Calculated properties

1. single In atom adsorbed on free-standing pentagonal PdSe$_2$ monolayer: dielectric-dependent range-separated hybrid r²SCAN highest stable charge 1 e, lowest stable charge -1 e